Simulation summary

Ga4V3Ta (Cm)
functional: PBEsol+DMFT
largest lasting moment of a d shell in the paramagnet: 0.225 μB
largest instantaneous moment of a d shell: 1.873 μB
mass enhancement of the quasiparticles: 1.251